DFT results

With DFT-LDA, we obtain for HfVSSe3 in P3m1 (spins ferromagnetic) (remark: doubtful: it includes the strain energy of another functional's geometry) an E_f of -1.06 eV atom⁻¹.

Calculations on the Zr-Rh-Au-Sn compound Zr2RhAuSn2 in R3m with r²SCAN (remark: doubtful: it includes the strain energy of another functional's geometry) yield an E_f of -0.83 eV atom⁻¹.

Calculations on B6N5Sb in Cm with r²SCAN yield an E_f of -0.46 eV atom⁻¹.

Calculations on Al4TeSeS2 in P3m1 with PET-OMat-S+D3(BJ) (machine-learned potential) yield an E_f of -0.64 eV atom⁻¹.

With SevenNet-l3i5+D3(BJ) (machine-learned potential), we obtain for the scandium aluminum nitride Sc5Al3N8 in R-3m an E_f of -1.78 eV atom⁻¹.

Calculations on Sr2NaAsI2 in P-6m2 with GGA-PBEsol yield an E_f of -1.39 eV atom⁻¹.

With optB88-vdW, we obtain for the potassium nickel chloride K2NiCl4 in P4/mmm (remark: doubtful: it includes the strain energy of another functional's geometry) an E_f of -1.70 eV atom⁻¹.

With r²SCAN, we obtain for the barium tin zirconium oxide Ba2SnZrO6 in P4/mmm an E_f of -3.04 eV atom⁻¹.

Calculations on SnGe3S4 in Pm with DFT-LDA (remark: doubtful: it includes the strain energy of another functional's geometry) yield an E_f of -0.40 eV atom⁻¹.

Calculations on the sodium tantalum niobium oxide Na2TaNbO6 in R3 with GGA-PBE (remark: doubtful: it includes the strain energy of another functional's geometry) yield an E_f of -2.56 eV atom⁻¹.

With MACE-MPA-0 (machine-learned potential), we obtain for the barium lead titanium oxide Ba2PbTi3O9 in Cmm2 an E_f of -2.98 eV atom⁻¹.

Calculations on the cadmium mercury telluride Cd4HgTe5 in P3m1 with DFT-LDA (remark: doubtful: it includes the strain energy of another functional's geometry) yield an E_f of -0.30 eV atom⁻¹.